Computed values

| Crystal | Symmetry | System | Functional | Computed Eg [eV] |
|---|---|---|---|---|
| Ac2SiBr2 | P-3m1 | isolated sheet, layer count 1 | r²SCAN+D3(BJ) | 0.7 |
| barium copper hafnium selenide BaCu2HfSe4 | I222 | (100) slab, film 12.6 angstroms in thickness | HSE06 | 2.3 |